DFT results

Calculations on O at the Mo(110)/TiN(111) coincidence interface with N-terminated TiN (one solute atom per 0.98 nm², matched at 14:13 surface cells, rotated by 0.8°, TiN strained by 0.2% and -2.7%) with r2SCAN (remark: not checked against measurements; an idealized interface, with no sites tried inside the TiN; the fracture surfaces are metastable) yield a free surface segregation energy, bulk Mo interstitial site → TiN fracture surface (negative when surface-bound) of -0.41 eV.

With r2SCAN, we obtain for C at the Σ13 (510)[001] symmetric tilt grain boundary in bcc Mo (one solute atom per 0.76 nm²) (remark: not checked against measurements) an energy to move an interstitial solute from bulk Mo to the free surface, solute as found on cleavage (negative if bound) of -2.77 eV.